Simulation summary

At the HSE level, a vacant oxygen site next to an aluminum dopant on a lanthanum site in hexagonal lanthanum oxide in P-3m1, No. 164 (charge +1, spin 1/2, on the O site with 6 La at a mean 2.73 Å, about Cs symmetry, nucleus: La with 7 O at 2.38 to 2.70 Å, 6.15 Å from the atom with the most spin) (remark: the isotropic part lacks core polarization) shows an isotropic ¹³⁹La hyperfine coupling a of 14.6 MHz and an axial ¹³⁹La hyperfine coupling b (A∥ = a + 2b) of 0.26 MHz.